Task: estimate the DFT-PBEsol result for 2H-Si<sub>0.5</sub>Ge<sub>0.5</sub>.
Answer: longitudinal wave velocity of the polycrystalline aggregate 6.317 km/s, speed of sound (shear waves, polycrystal) 3.801 km/s and θ<sub>D</sub>^el 452.3 K

Q: What does DFT-PBEsol give for K<sub>2</sub>SbNbO<sub>6</sub> (No. 225)?
A: The longitudinal wave velocity of the polycrystalline aggregate is 8.134 km/s, the speed of sound (shear waves, polycrystal) is 4.839 km/s and the θ<sub>D</sub>^el is 685.5 K.

Task: estimate the PET-OMat-S (machine-learned potential) result for ordered Mg<sub>0.75</sub>Zn<sub>0.25</sub>Se (No. 215).
Answer: longitudinal wave velocity of the polycrystalline aggregate 4.463 km/s, speed of sound (shear waves, polycrystal) 2.268 km/s and θ<sub>D</sub>^el 255.0 K

Q: What does SevenNet-0 (machine-learned potential) give for ordered Ba<sub>0.5</sub>Ca<sub>0.5</sub>SnO<sub>3</sub> (No. 225)?
A: The longitudinal wave velocity of the polycrystalline aggregate is 6.418 km/s, the speed of sound (shear waves, polycrystal) is 3.674 km/s and the θ<sub>D</sub>^el is 503.1 K.

Task: estimate the PET-OMat-S (machine-learned potential) result for antiperovskite Co<sub>4</sub>N.
Answer: longitudinal wave velocity of the polycrystalline aggregate 6.544 km/s, speed of sound (shear waves, polycrystal) 3.511 km/s and θ<sub>D</sub>^el 536.7 K

Experimentally, Al (Fm-3m) has a longitudinal speed of sound of 6420 m/s, or 6.42 km/s (298 K, rolled), a transverse speed of sound of 3080 m/s, or 3.08 km/s (mean value) and a Debye temperature of 428 K (referred to 0 K).
Q: What does SevenNet-0 (machine-learned potential) give for Al (No. 225)?
A: The longitudinal wave velocity of the polycrystalline aggregate is 6.366 km/s, the speed of sound (shear waves, polycrystal) is 2.857 km/s and the θ<sub>D</sub>^el is 377.2 K.

Task: estimate the DFT-r2SCAN result for OsPb (No. 198).
Answer: longitudinal wave velocity of the polycrystalline aggregate 3.433 km/s, speed of sound (shear waves, polycrystal) 1.605 km/s and θ<sub>D</sub>^el 201.4 K

Task: estimate the PET-OMAD-S (machine-learned potential) result for L12 TiZn3 (Pm-3m).
Answer: longitudinal wave velocity of the polycrystalline aggregate 4.719 km/s, speed of sound (shear waves, polycrystal) 2.639 km/s and θ<sub>D</sub>^el 360.3 K

Task: estimate the SevenNet-l3i5 (machine-learned potential) result for L12 MnZn3 (Pm-3m) (remark: not the ground state).
Answer: longitudinal wave velocity of the polycrystalline aggregate 4.239 km/s, speed of sound (shear waves, polycrystal) 1.829 km/s and θ<sub>D</sub>^el 255.2 K

Q: What does PET-OMat-S (machine-learned potential) give for BaSe (No. 225) (using the BaTe cell parameters)?
A: The longitudinal wave velocity of the polycrystalline aggregate is 2.788 km/s, the speed of sound (shear waves, polycrystal) is 1.810 km/s and the θ<sub>D</sub>^el is 166.7 K.

Q: What does DFT-PBEsol give for LaPb3 (Pm-3m)?
A: The longitudinal wave velocity of the polycrystalline aggregate is 2.847 km/s, the speed of sound (shear waves, polycrystal) is 1.495 km/s and the θ<sub>D</sub>^el is 162.1 K.

Task: estimate the DFT-PBEsol result for ordered AlP<sub>0.5</sub>As<sub>0.5</sub> (No. 8).
Answer: longitudinal wave velocity of the polycrystalline aggregate 6.663 km/s, speed of sound (shear waves, polycrystal) 3.725 km/s and θ<sub>D</sub>^el 442.9 K

Q: What does DFT-r2SCAN give for B1 LaAs?
A: The longitudinal wave velocity of the polycrystalline aggregate is 4.642 km/s, the speed of sound (shear waves, polycrystal) is 2.718 km/s and the θ<sub>D</sub>^el is 289.5 K.

Measurements on AlAs (F-43m) find a longitudinal speed of sound of 5.7 km/s (approximate, derived from GaAs/AlAs superlattice line frequencies with elastic model, along growth axis, Raman folded acoustic phonons). Measurements on AlAs (cubic, F-43m) find a Debye temperature of 417 K (300 K).
Task: estimate the DFT-r2SCAN result for NiAs-type AlAs (No. 194).
Answer: longitudinal wave velocity of the polycrystalline aggregate 5.564 km/s, speed of sound (shear waves, polycrystal) 2.868 km/s and θ<sub>D</sub>^el 364.4 K

Experimentally, BaF2 (Fm-3m) has a longitudinal speed of sound of 4.342 km/s (fluorite, 298 K, Hill average, pulse superposition), a transverse speed of sound of 2.284 km/s (fluorite, 298 K, Hill average, pulse superposition) and a Debye temperature of 283 K (cubic).
Task: estimate the SevenNet-0 (machine-learned potential) result for cubic BaF<sub>2</sub>.
Answer: longitudinal wave velocity of the polycrystalline aggregate 4.543 km/s, speed of sound (shear waves, polycrystal) 2.361 km/s and θ<sub>D</sub>^el 287.1 K

Q: What does MACE-MPA-0 (machine-learned potential) give for Ni4TiSiO8 (F-43m)?
A: The longitudinal wave velocity of the polycrystalline aggregate is 7.304 km/s, the speed of sound (shear waves, polycrystal) is 3.828 km/s and the θ<sub>D</sub>^el is 589.1 K.